Calculated properties

Calculations on AlP (F-43m) (in tension along [111], other stresses relaxed) with r2SCAN yield a shortest Al-P distance (among the unstrained crystal's neighbours, at the highest stress) of 2.38 Å and a longest Al-P distance (among the unstrained crystal's neighbours, at the highest stress) of 2.78 Å.